Calculated properties

CuPt-ordered GaP0.5As0.5 in #160 | rSCAN | E_f -0.48 eV atom⁻¹
ordered Cs0.5Rb0.5SrCl3 in #38, -0.5% equibiaxial strain in (001) | DFT-r2SCAN | E_strained − E_unstrained 0.186 meV/atom | average of the two in-plane principal stresses (tension taken as positive) -0.138 GPa
Mg3Ag13 in P4mm, -3% biaxial strain in the (001) plane | revPBE+D3(BJ) (remark: doubtful) | electronic density of states near the Fermi level (within about 0.4 eV) 0.245 states/eV per atom
AgY6Zn in #187 | RPBE | electronic density of states near the Fermi level (within about 0.2 eV) 1.228 states/eV per atom
Al3NiW in #107, 10 GPa | DFT-PBE | electronic density of states near the Fermi level (within about 0.2 eV) 0.609 states/eV per atom
Nb2CGa MAX phase | DFT-PBE | electronic density of states near the Fermi level (within about 0.2 eV) 0.447 states/eV per atom
ordered MgBr1.5Cl0.5, 2D form | DFT-r2SCAN | CBM depth below vacuum 2.77 eV
HfSn2GeSi2N8 in #8, +1.6% [001] uniaxial strain | DFT-PBEsol | largest Hf–ligand distance in the first coordination shell 2.254 Å | average lateral strain -0.309 %